At the DFT-r2SCAN level, Y2Ir3ZnGa4 in P-4m2 shows a minimum Ir–Ga interatomic distance of 2.49 Å, a minimum Zn–Ga interatomic distance of 2.51 Å and a minimum Y–Ir interatomic distance of 3.06 Å.